Calculated properties

Q: What does PBEsol on r2SCAN geometries give for dissolved Ti in rhodium silicide (RhSi) (space group Pnma) (rich limits set by the pure elements or spontaneous vacancies, ignoring other compounds) (remark: not checked against measurements)?
A: The Rh-rich equilibrium activation enthalpy of interstitial diffusion, with its most stable site as the zero of energy is 3.76 eV and the Si-rich equilibrium activation enthalpy of interstitial diffusion, with its most stable site as the zero of energy is 3.92 eV.

Task: estimate the ωB97M-V/C-PCM//B3LYP-D4 result for aqueous-phase oxidation of the Ge-Ge bond of Ge(GeH3)2(OH)-GeH3 (Ge cluster model) by H2O2 + F⁻ (3 further explicit waters, etchant at 1 mol/L, its parts already together, multistep oxidation) (remark: this method missed its lab check).
Answer: G(reactant complex) − G(separated reactants) at 25 °C 17.8 kJ mol⁻¹, ΔG_IM relative to the sum of the isolated reactants (adduct intermediate, T = 25 °C) 61.7 kJ mol⁻¹, free energy of the second transition state (Ge–O bond forming, Ge–Ge and O–O bonds breaking, hydrogen transfer) with respect to the isolated reactants at 25 °C 115.6 kJ mol⁻¹ and G(product complex) − G(separated reactants) at 25 °C -336.1 kJ mol⁻¹

Q: What does r2SCAN give for Pd substituting for Ga in wurtzite gallium nitride (neutral, 3 unpaired electrons)?
A: The Pd displacement from the ideal lattice site is 0.01 Å.

Task: estimate the HSE06+D3(BJ)//r2SCAN+rVV10 result for Bi_4 cluster on monolayer WS2 (unreacted with the surface) (remark: the same calculation in r2SCAN+rVV10 missed its lab check).
Answer: flat-lying to heaped or upright conversion energy -1.50 eV

Q: What does PBEsol give for the band of the C-O stretch of CO bonded to Ru (mixed with the C-O stretch of CO bonded to W; one mode per cell) at the reacting site after the step W(CO)6 → W(CO)5* + CO* on bare Ru(0001) surface (1.0 nm² cell) (remark: the product may have lower forms)?
A: The avg. bond length (stretching bonds) is 1.159 Å.

Q: What does r2SCAN+rVV10 give for an O atom (bonded to H and C; donating an H bond to O) of intact adsorbed 2,2,6,6-tetramethyl-3,5-heptanedione (enol) on pristine Cu(111) (coverage 0.67 per nm²)?
A: The bond distance R(O–H) is 1.02 Å, the bond distance R(O–C) is 1.32 Å, the hydrogen-bond distance from the donated H to the O acceptor is 1.55 Å and the height z (z = 0 at the top heavy atom of the adsorbate-free surface) is 2.7 Å.

Q: What does HSE06 on r2SCAN geometries give for an O atom (bonded to 1 In, 1 Ga and 2 Zn; 3.12 Å from the defect) at an O vacancy holding one H (charge -1; as H on metal; the missing O was bonded to 1 In, 1 Ga and 2 Zn; nearest metals Zn at 1.3 Å, Ga at 1.9 Å, Zn at 1.9 Å, In at 2.6 Å and Ga at 3.2 Å) in a-InGaZnO4 (cooling rate 3 K/ps) (remark: such values missed their lab check; a learned potential made the glass; it may ionize in a larger cell; metals trap two of the electrons, and in HSE06 such forms are almost never as stable as charge +1)?
A: The oxygen-17 quadrupolar coupling C_Q is -1.47 MHz.

Task: estimate the PBEsol on r2SCAN geometries result for Nb migration by the vacancy mechanism in Ni2Si (space group Pnma) (on Ni's site, paired with a vacancy of Ni, axes b < a < c) (remark: not checked against measurements; activation energies built on it missed their lab check).
Answer: migration energy along [010] 1.82 eV, E_m (3D), upper bound 2.01 eV and maximum saddle-point energy of the dopant-moving jumps, with the lowest dopant–vacancy pair as zero 1.25 eV

Task: estimate the harmonic transition-state theory on optB88-vdW//rev-vdW-DF2 result for CoSi2(110), Co/Si-terminated: CN* → C* + N* (remark: the same calculation in rev-vdW-DF2 missed its lab check on barriers).
Answer: log10 of the forward rate constant in s⁻¹ at 200 °C -0.5, log10 of the forward rate constant in s⁻¹ at 300 °C 1.8, log10 of the forward rate constant in s⁻¹ at 400 °C 3.4 and log10 k_b (s⁻¹ per site, unit coverages) at 300 °C 4.1

Task: estimate the r2SCAN result for an O vacancy with added NH near the interface of amorphous SiO2 on amorphous InGaZnO4 (model 2) (2.3 Å into the amorphous InGaZnO4 from interface 1) (remark: one site in one model; the glass itself may hold the carrier; the passivant doesn't stay bonded at the defect; the defect moves or rebonds away from this site; includes a wider rearrangement of the stack; an unsure charge correction; the same calculation in HSE06 missed its lab check).
Answer: thermodynamic transition level ε(+6/+5) relative to the valence band maximum of amorphous InGaZnO4 0.25 eV, thermodynamic transition level ε(+5/+2) relative to the valence band maximum of amorphous InGaZnO4 0.66 eV and thermodynamic transition level ε(+5/0) relative to the valence band maximum of amorphous InGaZnO4 0.66 eV

Q: What does r2SCAN on HSE06 geometries give for Ti on Zr's site next to Y on Zr's site in monoclinic ZrO2 (space group P21/c) (charge 0, spin 1/2, about C1 symmetry, nucleus: Y with 7 O at 2.16 to 2.47 Å, part of the defect, 4.61 Å from the atom with the most spin) (remark: a lower, rearranged state exists; the isotropic part lacks core polarization)?
A: The isotropic part of the ⁸⁹Y hyperfine tensor is -5.44 MHz and the A_dip(⁸⁹Y) (A∥ = A_iso + 2A_dip) is -1.33 MHz.

Q: What does LAK on r2SCAN geometries give for a Ga atom (bonded to 4 O; to 5 O without the defect; 2.47 Å from the defect) at an O vacancy holding one H (charge -1; as H on metal; the missing O was bonded to 3 Ga; nearest metals Ga at 1.9 Å, Ga at 2.2 Å, Ga at 2.5 Å, Ga at 2.5 Å and Ga at 2.9 Å) in amorphous indium-gallium oxide (1:2 In:Ga) (remark: such values missed their lab check; a learned potential made the glass; metals trap two of the electrons, and in HSE06 such forms are almost never as stable as charge +1; includes a lasting rearrangement of the glass)?
A: The ⁷¹Ga NMR quadrupolar coupling parameter C_Q is 29.3 MHz.

Q: What does harmonic transition-state theory on optB88-vdW//rev-vdW-DF2 give for the reaction N2O* → N2* + O* on Mo(110) precovered with 1.8 CH2CHCHCH2 per nm² (1.12 nm² cell) (remark: the same calculation in rev-vdW-DF2 missed its lab check on clean surfaces' barriers; the layer rearranges into a higher form than its reference, and a lower one may exist; an adsorbed state may be short-lived; it may split as it lands; the layer has a lower arrangement that the search missed; no saddle, as the path falls straight to the products)?
A: The log10 of the forward rate constant in s⁻¹ at 200 °C is 13.0, the log10 of the forward rate constant in s⁻¹ at 300 °C is 13.1 and the log10 of the forward rate constant in s⁻¹ at 400 °C is 13.1.

Task: estimate the r2SCAN+rVV10//rev-vdW-DF2 result for SiH4* → SiH3* + H* on Ni-precovered, Si-terminated NiSi2(111) (15.6 Ni/nm²) (1.15 nm² cell) (remark: the same calculation in rev-vdW-DF2 missed its lab check on clean surfaces' barriers).
Answer: transition-state energy relative to the adsorbed reactant 0.19 eV, E_TS − E(separately adsorbed products) 0.42 eV and transition-state energy referenced to the vapor-phase reactant -1.82 eV

Task: estimate the r2SCAN result for a Zn atom (bonded to 4 O; 3.65 Å from the defect) at an O vacancy holding one H (charge +1; as H on metal; the missing O was bonded to 2 Ga and 1 Zn; nearest metals Ga at 1.9 Å, Ga at 1.9 Å, Zn at 2.3 Å, Zn at 3.6 Å and Zn at 3.7 Å) in amorphous In-Ga-Zn oxide (In:Ga:Zn = 1:4:1) (remark: not checked against measurements; a learned potential made the glass; without the cell's charged background, about 0.2 eV higher per unit of positive charge; with the core hole its sign may differ).
Answer: initial-state Zn 1s core-level shift (CLS) from the mean Zn binding energy in the defect-free film 0.34 eV and initial-state Zn 1s core-level shift (CLS) from the same atom's binding energy in the pristine structure 0.11 eV

Task: estimate the PBEsol result for interstitial C at the asymmetric 35.4° grain boundary (1 -4 1)/(-11 -4 5) (Σ27) in bcc W (site ranked 70 of 77 from the most stable by a learned potential, 0.78 solute atoms per nm²) (remark: not checked against measurements).
Answer: segregation energy, E_seg = E(segregated) − E(most stable site in bulk W) -0.22 eV

Q: What does HSE06 give for the S–Lu complex (S_O–Lu_Hf) in baddeleyite-type hafnium oxide (charge 0, spin 1/2, on the O site with 3 Hf at a mean 2.08 Å, about C1 symmetry, nucleus: O with 3 Hf at 2.08 to 2.15 Å, 2.57 Å from the atom with the most spin) (remark: this charge is never the stable one)?
A: The oxygen-17 hyperfine interaction tensor eigenvalue closest to zero is -2.02 MHz, the intermediate-magnitude principal value of the ¹⁷O hyperfine tensor is -2.27 MHz, the ¹⁷O HFC principal value A_ii (greatest in magnitude) is -17.1 MHz and the core-polarization contribution to the ¹⁷O isotropic hyperfine coupling constant is 3.89 MHz.

Task: estimate the HSE06 result for an O vacancy near the interface of Al2O3 on As-terminated GaAs(001) (1.8 Å into the amorphous Al2O3 from interface 1, the upper As-terminated (001) face of GaAs against Al2O3, at a site bonded to 3 Al) (remark: one site in one model; one charge is only metastable; the glass itself may hold the carrier; this method missed its lab check).
Answer: 0/-1 trap level above the GaAs valence band edge 1.51 eV, conduction band minimum of GaAs minus the (0/-1) charge transition level -0.26 eV, thermodynamic transition level ε(0/-1) relative to the valence band maximum of amorphous Al2O3 5.47 eV, CTL (0/-1) depth below the a-Al2O3 CBM -0.03 eV, 0/-2 trap level above the GaAs valence band edge 1.47 eV and conduction band minimum of GaAs minus the (0/-2) charge transition level -0.22 eV

Q: What does HSE06 on r2SCAN geometries give for an O atom (bonded to 2 In and 2 Ga; to 2 In and 1 Ga without the defect; 3.39 Å from the defect) at an O vacancy (charge +2; the missing O was bonded to 1 In and 2 Ga; nearest metals Ga at 1.8 Å, In at 1.9 Å, Ga at 2.9 Å, Ga at 3.2 Å and In at 3.7 Å) in amorphous indium-gallium oxide (1:1 In:Ga) (remark: such values missed their lab check; a learned potential made the glass)?
A: The oxygen-17 quadrupolar coupling C_Q is 2.49 MHz.

Q: What does binary-encounter-Bethe (BEB) theory on G0W0 levels//ωB97X-D3(BJ) give for gaseous Au(NH3) (name: amminegold) (remark: not checked against measurements)?
A: The total electron impact ionisation cross-section at 50 eV is 11.4 Å², the total electron impact ionisation cross-section at 70 eV is 11.8 Å², the total electron impact ionisation cross-section at 100 eV is 11.4 Å², the total electron impact ionisation cross-section at 200 eV is 9.08 Å², the total electron impact ionisation cross-section at 500 eV is 5.41 Å² and the total electron impact ionisation cross-section at 1000 eV is 3.30 Å².

Task: estimate the rev-vdW-DF2 result for an ordered monolayer of the sulfonic acid C18H38O3S (R-SO3H → RSO3* + ½ H2, R = octadecyl) on clean TiN(100) (4.48 molecules per nm², 2 per cell).
Answer: number of gauche dihedrals in the tail chains 0 per cell, number of adsorbate–surface bonds averaged over the molecules 2 per molecule and average O–Ti bond length (molecule–surface) 2.08 Å

Task: estimate the rev-vdW-DF2//r2SCAN+rVV10 result for the reaction Sn(C2H5)2* + F* + C2H6(g) → Sn(C2H5)3* + HF(g) at a top Sn atom (originally bonded to 5 O and 1 F) on fluorinated (110) surface of rutile SnO2 bearing 9.3 F atoms per nm² (1.29 nm² cell) (remark: not checked against measurements; a state may be metastable; sensitive to the slab's thickness).
Answer: energy change on ligand uptake 1.57 eV

Task: estimate the r2SCAN result for F on O's site next to a vacancy of O in cubic Sc2O3 (space group Ia-3) (in the lowest form on its migration path) (remark: the pair may not be bound; a rival form or path lies close; not checked against measurements).
Answer: defect relaxation volume in charge state +3 at E_F = E_VBM 5.2 Å^3 and relaxation volume (charge state +3, electron reservoir at the CBM) 9.1 Å^3

Q: What does HSE06 give for a threefold-coordinated C adatom atop a second-layer C, bonded to three Si and carrying a dangling bond, near the nitridated SiO2/4H-SiC interface on the polar faces (0.5 Å into the amorphous SiO2 from interface 1, the Si face, (0001), of 4H-SiC against nitrided SiO2, total charge -1, reaction: C-H + H in a bond of the channel → bare C + H2) (remark: one path at one site in one model; the bonds that change differ from those named; a lower spin state wasn't relaxed; this method missed its lab check)?
A: The E_a (forward) is 4.42 eV, the reverse barrier is 0.83 eV and the reaction energy is 3.59 eV.

Q: What does LDA give for polar orthorhombic (Pca21) ZrO2 with Er on 6.25% of the cation sites and compensating vacancies on 1.56% of the O sites (clamped to the polar phase's (111) plane at 0% biaxial strain, in its own lowest orientation, one quasi-random Zr30Er2O63 cell) (remark: not checked against measurements)?
A: The energy difference from the polar Pca2_1 film, E − E_film(Pca2_1) is 0.0 meV per formula unit.

Q: What does LAK on r2SCAN geometries give for diamond (Fd-3m) with As on 1.56% of the C sites (2.8×10²¹ cm⁻³) (periodic array of neutral dopants, at the undoped r2SCAN lattice, no spin-orbit coupling) (remark: the same calculation in HSE06 missed its lab check)?
A: The optical effective mass of the undoped host in the rigid-band approximation at the same electron concentration is 0.431 m0 and the unscreened plasma energy of the undoped host in the rigid-band approximation at the same electron concentration is 2.98 eV.

Q: What does r2SCAN on HSE06 geometries give for the vacancy–Si complex (V_O–Si_Ge) in tetragonal germanium dioxide (charge +1, spin 1/2, about C2v symmetry, nucleus: Ge with 5 O at 1.83 to 1.90 Å, with the most spin, mean of 2 alike) (remark: this charge is never the stable one; the isotropic part lacks core polarization)?
A: The isotropic hyperfine coupling A_iso of the ⁷³Ge nucleus is -215 MHz and the anisotropic ⁷³Ge hyperfine coupling constant b (A∥ = a + 2b) is -7.00 MHz.

Task: estimate the PBEsol result for the band of the O-H stretch of weakly hydrogen-bonded OH bonded to two Al (one mode per cell) at the reacting site after the step O-H* + Hf(MeCp)2Me(OMe) → O-Hf(MeCp)2(OMe)* + CH4 on hydroxylated α-Al2O3(0001) slab bearing 15.3 bridging OH per square nanometer of surface (1.4 nm² cell) (remark: the product may have lower forms).
Answer: avg. bond length (stretching bonds) 0.974 Å

Q: What does r2SCAN with HSE06 band edges + a polaron self-interaction correction give for Li substituting for Sc in ScAl7N8 (space group Cm) (an ordered alloy) (remark: the host's gap may be too narrow)?
A: The double acceptor level (−/2−) above E_v is 2.30 eV and the double acceptor level (−/2−) below E_c is 3.04 eV.

Q: What does LAK on r2SCAN geometries give for a Ga atom (bonded to 5 O; 3.18 Å from the defect) at an O vacancy with one H 3.9 Å away (charge -1; as H on metal; the missing O was bonded to 1 Ga and 3 Zn; the metals nearest to the vacant site are Ga at 1.6 Å, Zn at 1.6 Å, Ga at 2.0 Å, Ga at 3.2 Å and Ga at 3.3 Å) in amorphous indium gallium zinc oxide with an atomic ratio of In:Ga:Zn = 1:3:2 (remark: such values missed their lab check; a learned potential made the glass; it may ionize in a larger cell; metals trap two of the electrons, and in HSE06 such forms are almost never as stable as charge +1)?
A: The ⁷¹Ga NMR quadrupolar coupling parameter C_Q is 17.6 MHz.

Task: estimate the r2SCAN result for an In atom (bonded to 6 O; 3.45 Å from the defect) at interstitial H (charge -1; as a hydroxyl; nearest metals Ga at 2.5 Å, In at 2.7 Å, Ga at 2.7 Å, In at 2.9 Å and Ga at 3.1 Å) in amorphous In-Ga-Zn oxide (In:Ga:Zn = 3:1:1) (remark: such values missed their lab check, which had only other elements; a learned potential made the glass; it may ionize in a larger cell; metals trap two of the electrons, and in HSE06 such forms are almost never as stable as charge +1; includes a lasting rearrangement of the glass; the sign means little, as η is near 1).
Answer: ¹¹⁵In C_Q 226 MHz and asymmetry η_Q of the quadrupole coupling tensor 0.93

Q: What does HSE06 on r2SCAN+rVV10 geometries give for Hf0.5Zr0.5O2 (polar orthorhombic Pca2₁) doped with Sr on 6.25% of the cation sublattice and charge-balanced by vacancies on 3.12% of O sites ((001) film at -2% biaxial strain, one quasi-random Hf15Zr15Sr2O62 cell, uniform polarization reversal with the polar and spacer layers swapping roles) (remark: not checked against measurements)?
A: The activation barrier for ferroelectric switching is 66.8 meV per formula unit.